Computed values

bare α-Al2O3(0001), surface O atom (bonded to H and 3 Al; 0.1 Å below the adsorbate-free surface's top heavy atom) beside reacted HF (split into F (on Al) and H (on O)), coverage 0.73 per nm²
functional: r2SCAN on r2SCAN+rVV10 geometries
remark: other products may be lower
ground-state q_Bader(O): -1.55 e
Bader atomic charge q(O) in the core-hole final state, hole charge counted: -0.94 e